gaseous TiMeCl2, name: dichloro(methyl)titanium by ωB97M-V//ωB97X-D3(BJ) => Ti 3d component of the MO emptied upon vertical ionization 76 %, Ti 4s component of the MO emptied upon vertical ionization 12 %, residual weight of the vertically ionized orbital after projecting out the occupied free-atom shells 6 %, rms radius of the orbital vacated by ionization without geometry relaxation 1.2 angstrom
Pca2_1 ZrO<sub>2</sub>:(Gd,Ga) with 6.25% Gd and 6.25% Ga on the cation sublattice and 3.12% charge-compensating V_O on the O sublattice, stress-free, one quasi-random Zr28Gd2Ga2O62 cell by HSE06 on r2SCAN+rVV10 geometries (remark: not checked against measurements; 4f levels left out) => calculated bandgap (counting any defect levels) 5.1 eV
transition state of the gas-phase ligand exchange Pt(MeCp)(CH3)3 + AlH(CH3)2 → PtH(MeCp)(CH3)2 + Al(CH3)3, singlet path, step 2 of 2 by ωB97X-D3(BJ) => Pt–C distance (bond broken in the reaction) 2.86 angstrom, Mayer bond index of the Pt-C bond that the reaction cleaves 0.14, Al–H distance (bond broken in the reaction) 2.01 angstrom, Mayer bond index of the Al-H bond that the reaction cleaves 0.17, Pt-H bond distance (bond that forms during the reaction) 1.56 angstrom, platinum-hydrogen bond order from Mayer analysis for the bond that the reaction forms 0.68
dissociation of Si(CH<sub>3</sub>)(OC(CH<sub>3</sub>)(CHC(CH<sub>3</sub>)(O)))* into SiOC(CH<sub>3</sub>)(CHC(CH<sub>3</sub>)(O))* and CH<sub>3</sub>* on the Mo(110) surface by optB88-vdW//rev-vdW-DF2 (remark: not checked against measurements) => ΔE of reaction with adsorbates at infinite separation 0.36 eV
tetragonal LaRh<sub>2</sub>B<sub>2</sub>C (space group I4/mmm), r2SCAN structure by PBEsol + Boltzmann transport with a constant mean free path (remark: the same calculation in r2SCAN missed its lab check) => normal Hall coefficient at 295 K (low field along a, negative for n-type conduction) 1.83 ×10⁻¹⁰ m³/C, R<sub>H</sub> (ordinary, B → 0, B ∥ c, T = 295 K, negative if electron-like) 2.86 ×10⁻¹⁰ m³/C, 295 K ordinary Hall coeff. (low field, avg. over directions, − for electrons, + for holes) 2.17 ×10⁻¹⁰ m³/C
Ru(0001) + adatom, reaction Ru* + Hhfac(g) → Ru(hfac)(g) + 0.5 H2(g) at the added Ru atom (originally bonded to 3 Ru), 1.57 nm² cell by rev-vdW-DF2//r2SCAN+rVV10 (remark: not checked against measurements; another spin state is close in energy; its electronic state is in doubt) => ΔE<sub>rxn</sub> per atom removed (overall reaction) 3.18 eV
MgO, magnesium-site manganese (Mn<sub>Mg</sub>), in its lowest form at each charge by DD-r2SCAN (remark: the supercell may bias an open shell's anisotropy; not checked against measurements) => strain derivative of the formation energy in charge state 0 under tensile biaxial strain in the (001) plane -61 meV/%, strain derivative of the defect formation energy under uniaxial tension along [110], charge state 0 -29 meV/%
perovskite SrTiO3 with 1 Zr for Ti in 4 formula units, (001) film clamped to the lattice of SrRuO3, space group P1 by GGA-PBEsol (remark: not checked against measurements; functionals give different space groups; for one orientation of the dopants) => strain energy relative to the unstrained cell 3.5 meV per formula unit, average in-plane stress (tensile positive) -1.3 GPa, imposed biaxial strain (positive values are tensile) -1.20 %
aqueous cleavage of the As-O bond of As(OH)2-OAs(OH)2 (a cluster model of the native oxide of a III-V compound of As) by acid hydrolysis with H3O⁺, 3 further explicit waters, etchant at 1 mol/L, associative path by B3LYP-D4/C-PCM (remark: this method missed its lab check; probably too high, as the hydronium must stay beside the bond) => increase in Gibbs energy at 25 °C across the pair of points setting the barrier in ωB97M-V 46.2 kJ mol⁻¹
wurtzite AlN with 8.33% Sc on the cation sublattice, (0001) film at -3% biaxial strain, one quasi-random Al44Sc4N48 cell, lowest unconstrained path found for polarization reversal in 48 formula units by r²SCAN (remark: not checked against measurements) => ferroelectric switching barrier 86.0 meV per formula unit
cubic Ir (space group Fm-3m), As substituting for Ir at an intrinsic stacking fault (ISF) on (111) by PBEsol on r2SCAN geometries (remark: not checked against measurements) => segregation energy at the site closest to the fault plane (negative = bound) -0.329 eV
a-In–Ga–Zn–O with cation ratio In:Ga:Zn = 1:1:4, Zn atom (bonded to 4 O; 2.94 Å from the defect) at an O vacancy holding one H (charge -1; as H on metal; the missing O was bonded to 4 Zn; nearest metals Zn at 1.5 Å, Zn at 1.7 Å, In at 2.1 Å, Zn at 2.7 Å and Zn at 3.3 Å) by LAK on r2SCAN geometries (remark: such values missed their lab check; a learned potential made the glass; it may ionize in a larger cell; metals trap two of the electrons, and in HSE06 such forms are almost never as stable as charge +1) => electric quadrupole interaction constant C_Q(⁶⁷Zn) -14.8 MHz
CH<sub>3</sub>NCH* ⟶ CH<sub>3</sub>NC* + H* at the Al-terminated (110) facet of γ-phase TiAl by rev-vdW-DF2 => C–H distance in the transition state, breaking bond 1.59 angstrom, ν‡ (magnitude of the imaginary frequency, fixed slab) 811 1/cm, Bader charge on the adsorbate in the transition state (net) -2.28 e, ZPE correction to E<sub>a</sub>,fwd -0.12 eV
magnesium-doped monoclinic Hf<sub>0.5</sub>Zr<sub>0.5</sub>O<sub>2</sub>, S.G. P21/c, 3.12% cation-site doping, O-site vacancies 1.56% compensating and 3.12% uncompensated, stress-free, one quasi-random Zr16Hf15MgO61 cell by r2SCAN+rVV10 => mean atomic charge of Mg from Bader analysis 1.77 e, mean atomic charge of Hf from Bader analysis 2.68 e, mean atomic charge of Zr from Bader analysis 2.56 e, mean atomic charge of O from Bader analysis -1.36 e
diamond-cubic Ge (space group Fd-3m), Cu on Ge's site, net spin 1 μB at charge -2 and 0 μB at charge -3 by HISS (remark: from an extrapolated curve; such barriers missed their lab check, and real ones can be far lower) => ΔE<sub>b</sub> for hole capture, q = -3 (classical, from potential energy curves along the configuration coordinate) 1.14 eV
the gas-phase dissociative ionization e⁻ + AlMe(OMe)2 → AlMe(OMe) + OCH3⁺ (rearranged) + 2 e⁻ by B2GP-PLYP-D3(BJ)//ωB97X-D3(BJ) (remark: not checked against measurements) => E<sub>th</sub> (thermochemical, 0 K) 12.10 eV